bare β-Si3N4(10-10) after 2 N → 3 O substitution at 3.0 nm⁻², recoil ejection of Si from the surface, kick along the outward normal to the Si atom, which has 2 Si-N and 2 Si-O bonds to the surface and lies 0.88 Å below the highest atom, 1.32 nm² cell at 0 K, one trajectory after a recoil of 21.42 eV by r2SCAN molecular dynamics -> force pulling the Si atom back toward the surface at 4.55 fs 9.68 eV/Å, force pulling the Si atom back toward the surface at 9.68 fs 1.80 eV/Å, force pulling the Si atom back toward the surface at 14.29 fs 4.01 eV/Å, force pulling the Si atom back toward the surface at 20.15 fs 3.74 eV/Å, force pulling the Si atom back toward the surface at 26.53 fs 5.53 eV/Å, force pulling the Si atom back toward the surface at 32.64 fs 5.35 eV/Å
Br-Si(100)(2×1) with one Si-Br bond on each dimer atom, recoil ejection of Si from the surface, kick along the outward normal to the Si atom, which has 4 Si-Si bonds to the surface and lies 3.31 Å below the highest atom, 1.18 nm² cell at 0 K, one trajectory after a recoil of 17.93 eV by r2SCAN molecular dynamics -> force pulling the Si atom back toward the surface at 44.91 fs 0.26 eV/Å, force pulling the Si atom back toward the surface at 55.17 fs -0.01 eV/Å, force pulling the Si atom back toward the surface at 65.16 fs 1.01 eV/Å, force pulling the Si atom back toward the surface at 75.88 fs 1.16 eV/Å, force pulling the Si atom back toward the surface at 87.8 fs 1.03 eV/Å, force pulling the Si atom back toward the surface at 100.85 fs 0.46 eV/Å